Simulation summary

Within OFR2, tantalum niobium nitride (Ta$_{7}$NbN$_{8}$) [P-6m2] (remark: doubtful: it includes the strain energy of another functional's geometry) is found to have a ΔE$_{mix}$ vs. P63/mmc NbN and P63/mmc TaN of -1.808 meV per atom.
Cu substituting for Ni (16-fold site) in UNi5 [F-43m] (1 in 20) was studied in PBEsol (remark: doubtful: the moment doesn't fit the electron count, so bands are partly filled on this k-mesh), where its net spin magnetic moment per cell equals 0.851 Bohr magnetons and its maximum site-projected spin moment equals 0.380 Bohr magnetons.